{"compound": "Ti4SiC2Sb", "space_group": "P-6m2", "system": "neutral Si-on-C antisite, 32-atom cell, from the pure elements", "method": "LAK", "remark": "doubtful: it includes the strain energy of another functional's geometry", "formation enthalpy [eV]": 3.59}
{"compound": "SrCaZnAs2", "space_group": "Cmc21", "system": "(110) surface, 8.2 Å film", "method": "LDA", "E_vac − E_VBM [eV]": 3.51}
{"compound": "cubic antiperovskite Na₃TeH", "method": "OFR2", "volume [Å^3/atom]": 20.0}
{"compound": "DyAg2In", "space_group": "Fm-3m", "system": "(110) surface, 4.9 Å film", "method": "PBEsol", "spin polarization near E_F [%]": -77.93, "largest on-site spin moment [Bohr magnetons]": 4.507}
{"compound": "niobium(II) sulfide", "space_group": "P3m1", "system": "Si on the Nb site (Si_Nb), 1 in every 18 substituted", "method": "PBEsol", "D(E) averaged from about 0.4 eV below to about 0.4 eV above E_F [states/eV per atom]": 0.575}
{"compound": "ZrTi₂SnSe₈", "space_group": "C2/m", "system": "neutral Se vacancy (V_Se) (next to 1 Sn, 1 Ti and 1 Zr), supercell of 36 atoms", "method": "HSE12s", "D(E) averaged from about 0.4 eV below to about 0.4 eV above E_F [states/eV per atom]": 0.066}
{"compound": "Tl₂ZnSiTe₄(100) surface", "space_group": "I-42m", "system": "slab thickness = 8.3 Å", "method": "r2SCAN", "surface energy γ [J m-2]": 0.18}
{"compound": "CsAlTe2", "space_group": "I4/mcm", "method": "PBEsol", "volume [Å^3/atom]": 35.7}
{"compound": "HfMo₃Se₂Te₆", "space_group": "P3m1", "system": "As on the Te site (As_Te) (site 5 of 6), 1 in every 24 substituted", "method": "HSE12s", "D(E) averaged from about 0.4 eV below to about 0.4 eV above E_F [states/eV per atom]": 0.209}
{"compound": "1T-platinum disulphide", "system": "Co on the Pt site (Co_Pt), 16.7% Co substitution", "method": "r2SCAN", "remark": "doubtful", "total magnetic moment per cell [Bohr magnetons]": 0.188, "largest on-site spin moment [Bohr magnetons]": 0.018}
{"compound": "Mg2ZrTiO6", "space_group": "R3", "method": "DD-r2SCANH", "optical transition energy (median) [eV]": 10.17}
{"compound": "MnZn₂N₃", "space_group": "Cmc2₁", "method": "HSE06", "remark": "not the ground state", "computed E_g [eV]": 0.72}
{"compound": "Nb4AlB", "space_group": "P4/mcc", "system": "neutral N interstitial, 24-atom cell, from the pure elements", "method": "rSCAN", "remark": "doubtful: it includes the strain energy of another functional's geometry", "formation enthalpy [eV]": -1.10}
{"compound": "Pd₇In₃", "space_group": "C2/m", "method": "vdW-DF-C09", "D(E) averaged from about 0.4 eV below to about 0.4 eV above E_F [states/eV per atom]": 0.340}
{"compound": "AgAuS₂(010) surface", "space_group": "C2/m", "system": "slab thickness = 3.6 Å", "method": "HSE06", "computed E_g [eV]": 0.00}
{"compound": "SrCa₃Ge₂S₈", "space_group": "C2", "method": "r2SCAN", "directionally averaged hole effective mass (harmonic mean) [m_e]": 0.891, "energy of mixing ΔE_mix (reference states: Ca₂GeS₄ and Sr₂GeS₄, both in space group Fddd) [meV atom⁻¹]": 2.521}